{"compound": "Ba5BiAt5", "space_group": "C2/m", "method": "r2SCAN+rVV10", "product of resistivity and electron mean free path along the least favourable axis [×10⁻¹⁶ Ω m²]": 56.1}
{"compound": "BaPdGe2", "space_group": "Cmcm", "method": "r2SCAN", "product of resistivity and electron mean free path along the least favourable axis [×10⁻¹⁶ Ω m²]": 40.7}
{"compound": "SrMg₄Ir₂", "space_group": "#136", "method": "r2SCAN", "product of resistivity and electron mean free path along the least favourable axis [×10⁻¹⁶ Ω m²]": 21.0}
{"compound": "Hf₂Al", "space_group": "#140", "method": "r2SCAN", "product of resistivity and electron mean free path along the least favourable axis [×10⁻¹⁶ Ω m²]": 19.5}
{"compound": "BaNi4As2", "space_group": "R-3m", "method": "r2SCAN", "product of resistivity and electron mean free path along the least favourable axis [×10⁻¹⁶ Ω m²]": 81.8}
{"compound": "Ca₃InO", "space_group": "#194", "method": "r2SCAN", "product of resistivity and electron mean free path along the least favourable axis [×10⁻¹⁶ Ω m²]": 51.8, "spin polarization P of the electric current [%]": -60}
{"compound": "Sr₆MgAg₅", "space_group": "#71", "method": "r2SCAN", "product of resistivity and electron mean free path along the least favourable axis [×10⁻¹⁶ Ω m²]": 15.4}
{"compound": "FePd₃Au", "space_group": "#15", "method": "r2SCAN", "product of resistivity and electron mean free path along the least favourable axis [×10⁻¹⁶ Ω m²]": 17.1, "spin polarization P of the electric current [%]": 57}
{"compound": "Ti₂Ni₅Rh", "space_group": "#55", "method": "r2SCAN", "product of resistivity and electron mean free path along the least favourable axis [×10⁻¹⁶ Ω m²]": 24.7, "spin polarization P of the electric current [%]": -7}
{"compound": "Ti2Nb6Mo", "space_group": "P-1", "method": "r2SCAN", "product of resistivity and electron mean free path along the least favourable axis [×10⁻¹⁶ Ω m²]": 9.42}
{"compound": "HfVB₂", "space_group": "#38", "method": "r2SCAN", "product of resistivity and electron mean free path along the least favourable axis [×10⁻¹⁶ Ω m²]": 24.8}
{"compound": "La₂CoS", "space_group": "#63", "method": "r2SCAN+rVV10", "product of resistivity and electron mean free path along the least favourable axis [×10⁻¹⁶ Ω m²]": 655}